r2SCAN meta-GGA predicts that BeSiP2 (I-42d) has an elastic tensor component C<sub>44</sub> of 93.04 GPa, a maximum zone-centre vibrational frequency of the computational cell of 593.2 cm-1, a Voigt-Reuss-Hill Poisson ratio ν<sub>VRH</sub> of 0.194, a polycrystalline longitudinal elastic wave velocity v<sub>l</sub> of 9.055 km s⁻¹, a speed of sound (shear waves, polycrystal) of 5.577 km s⁻¹ and a Debye characteristic temperature from elastic data of 717.1 K.